## perovskite SrTiO₃:Na,Nb (2 Na_Sr + 2 Nb_Ti per 8 f.u.), single SQS cell clamped at its stress-free shape and volume, P1 space group, pseudocubic setting with a ≤ b ≤ c, one domain, T = 0 K
r²SCAN+rVV10 with PBEsol's Born charges and ε∞ results
remark: this method missed its lab check; a very soft mode makes the permittivity uncertain along one axis; functionals give different space groups; the cell is polar, so this may be a frozen ferroelectric's response; its force constants are noisier than usual; omits the quantum motion that keeps real SrTiO3 non-polar
lowest principal static dielectric constant: 67.9
middle eigenvalue of the static dielectric tensor: 107
maximum principal static relative permittivity: 240

## rock-salt MgO with 2 Nb and 6 Li on Mg sites in a 16-formula-unit supercell, lowest arrangement found, stress-free, space group Fmmm, pseudocubic axes a ≤ b ≤ c, single domain at 0 K and fixed strain
DFT-LDA results
remark: the same calculation in r2SCAN+rVV10 missed its lab check; r2SCAN+rVV10 misses the rise in permittivity seen in real (Be,Mg)O films
lowest principal static dielectric constant: 13.7
middle eigenvalue of the static dielectric tensor: 14.4
maximum principal static relative permittivity: 15.6